DFT results

Zr2Fe3Si (space group P63/mmc), (11-21) surface by r2SCAN => surface energy per unit area 2.42 J/m^2
Sn7VO16(010) surface (space group Immm, #71) by r2SCAN => surface energy per unit area 1.15 J/m^2
Ag3Au7(11-2) surface (space group C2/m, #12) by r2SCAN => surface energy per unit area 0.90 J/m^2
Ga2AlAsSe3(001) surface (space group Cm, #8) by r2SCAN (remark: may be polar) => surface energy per unit area 0.55 J/m^2
Sr5Al6O14(110) surface (space group Cmc2_1, #36) by r2SCAN => surface energy per unit area 1.20 J/m^2
Ba2Mg7 (space group R-3m), (0001) surface by r2SCAN => surface energy per unit area 0.57 J/m^2
rock-salt MgS(100) surface by r2SCAN => surface energy per unit area 0.49 J/m^2
Ir3Al(101) surface (space group Imm2, #44) by r2SCAN => surface energy per unit area 2.35 J/m^2
W2BeB(013) surface (space group Amm2, #38) by r2SCAN => surface energy per unit area 3.59 J/m^2
Ca3SnTe4(001) surface (space group P4/mmm, #123) by r2SCAN+rVV10 => surface energy per unit area 0.40 J/m^2
BaPd3Bi2(100) surface (space group C2/m, #12) by r2SCAN => surface energy per unit area 0.62 J/m^2
Ag16Sn7RuTe8S16(001) surface (space group P1, #1) by r2SCAN+rVV10 (remark: may be polar) => surface energy per unit area 0.50 J/m^2
C4S2F12(100) surface (space group P2_1/c, #14) by r2SCAN+rVV10 => surface energy per unit area 0.09 J/m^2
Ti2NbC2(10-1) surface (space group C2/c, #15) by r2SCAN => surface energy per unit area 2.02 J/m^2
Na3GdI2Br4 (space group P21/c), (001) surface by r2SCAN => surface energy per unit area 0.17 J/m^2
Sm3GaS6(310) surface (space group Pnnm, #58) by r2SCAN (remark: may be polar) => surface energy per unit area 0.84 J/m^2
SnGe4Te4S (space group R3m), (0001) surface by r2SCAN+rVV10 (remark: may be polar) => surface energy per unit area 0.43 J/m^2
SrZrF6(111) surface (space group Cmme, #67) by r2SCAN => surface energy per unit area 0.56 J/m^2
Zn16Se15S (space group Cm), (021) surface by r2SCAN => surface energy per unit area 0.39 J/m^2
Ga7BSe20(10-1) surface (space group Cm, #8) by r2SCAN+rVV10 => surface energy per unit area 0.15 J/m^2
NbAl2(10-12) surface (space group P6_3/mmc, #194) by r2SCAN => surface energy per unit area 1.58 J/m^2
Hf3PdC(011) surface (space group Cmcm, #63) by r2SCAN => surface energy per unit area 1.98 J/m^2
Sr23ScHf4O32(001) surface (space group Cmmm, #65) by r2SCAN => surface energy per unit area 0.52 J/m^2
ZrTaN2(110) surface (space group P4/mmm, #123) by LDA => surface energy per unit area 1.63 J/m^2
CdGaON (space group Pca21), (010) surface by r2SCAN => surface energy per unit area 1.02 J/m^2
SiSe(100) surface (space group P2_1/c, #14) by r2SCAN => surface energy per unit area 0.04 J/m^2
HfZrIr(131) surface (space group Fmmm, #69) by r2SCAN => surface energy per unit area 1.98 J/m^2
hexagonal Rb3Bi (space group P63/mmc), (11-20) surface by r2SCAN+rVV10 => surface energy per unit area 0.30 J/m^2
Pd3Cu3Ga2 (space group P-4m2), (113) surface by r2SCAN (remark: perhaps lowered by a distortion) => surface energy per unit area 1.43 J/m^2
ZnIn2SnP4(110) surface (space group I-42m, #121) by r2SCAN+rVV10 => surface energy per unit area 0.90 J/m^2
La11BiGa20O48 (space group F222), (110) surface by r2SCAN => surface energy per unit area 1.77 J/m^2
BeHgGe2P4 (space group I-4), (121) surface by r2SCAN => surface energy per unit area 0.75 J/m^2